When a Ga atom (bonded to 4 O; 3.36 Å from the defect) at interstitial H (charge +1; as a hydroxyl; nearest metals Zn at 2.4 Å, Zn at 2.5 Å, Zn at 2.7 Å, In at 3.1 Å and Ga at 3.4 Å) in InGaZnO4 in a low-density amorphous state at 5.53 g/cm³ is calculated with r²SCAN (remark: such values missed their lab check; a learned potential made the glass; includes a lasting rearrangement of the glass), the ⁷¹Ga quadrupolar coupling constant C_Q is -19.4 MHz and the EFG asymmetry parameter η is 0.22.